DFT results

compound & system & functional & remark & co-adsorption energy of both molecules before reaction (negative if bound) [eV] & reaction energy (from the separated reactants to the separated products) [eV] & reaction energy (from the separated reactants to the adsorbed products, before desorption) [eV] & desorption energy of both gaseous products [eV] \\
\hline
silanol-terminated SiO$_2$(101) in the α-cristobalite structure, α$_{OH}$ = 4.9 OH/nm² (single silanols only) & reaction O-H* + SiMe3(NMe2) + H2O → O-SiMe3* + HNMe2 + H2O (first ligand exchange), 1.63 nm² simulation cell & RPBE//r2SCAN+rVV10 & not checked against measurements & -0.36 & -0.62 & -0.59 & -0.03 \\